Simulation summary

* CuHg2BS4 (C2): DFT (r2SCAN) V/N 19.3 Å³ per atom
* Cu2Ag2Pt3 (P-1, No. 2): DFT-PBEsol DOS within ~0.4 eV of EF 0.587 states/eV per atom
* BaN3Cl (P21/m, No. 11): hybrid DFT (HSE06) lattice constant a 4.531 angstrom, b-axis lattice constant 5.605 angstrom, unit-cell edge length c 7.914 angstrom
* Pd3Au4FeMn (Cm, No. 8): DFT (r2SCAN) average nearest-neighbor distance around Mn (CN = 12) 2.826 angstrom, average nearest-neighbor distance around Fe (CN = 12) 2.802 angstrom